Calculated properties

formula & space group & functional & energy width ΔE of the transparent range above the lowest plasmon resonance [eV] & photon-energy span of the hyperbolic band [eV] & C* & CIELAB L* & CIELAB a* & CIE b* \\
\hline
Sr4TaO6 & I4/mcm & r²SCAN & 2.82 & 0.59 & 16 & 21 & -3 & -15 \\
KNaAu4 & F-43m & r²SCAN & 0.00 & 0.00 & 25 & 80 & 19 & 17 \\
CsLiYTe3 & Cmcm & r²SCAN & 1.09 & 0.18 & 16 & 41 & 1 & -16 \\
CaYHf2N4 & R-3m & r²SCAN & 0.97 & 0.09 & 31 & 37 & 19 & -24 \\
Li16Cu5Al11 & F-43m & r²SCAN & 0.00 & 0.00 & 47 & 63 & 45 & -15 \\
LiHf3N4 & I4/mmm & r²SCAN & 0.46 & 0.26 & 23 & 42 & 10 & -21 \\
Ca2Th3P4 & R-3m & r²SCAN & 0.00 & 0.00 & 4 & 56 & -4 & -2 \\
K3C4S & P3m1 & r2SCAN+rVV10 & 1.37 & 1.26 & 36 & 30 & 36 & 0.0 \\
BiHg2TaO3F3 & Pc & r2SCAN+rVV10 & 2.03 & 1.90 & 23 & 61 & 8 & 22 \\
Sm3Cu2O6 & I4/mmm & r²SCAN & 0.83 & 1.18 & 11 & 43 & -9 & -7 \\
W6MoRe2O24F3 & C2/m & r²SCAN & 0.79 & 0.22 & 30 & 42 & 30 & -2 \\
Ba6SrBi3F8 & P4/mmm & r2SCAN+rVV10 & 1.39 & 1.78 & 52 & 50 & 47 & 22 \\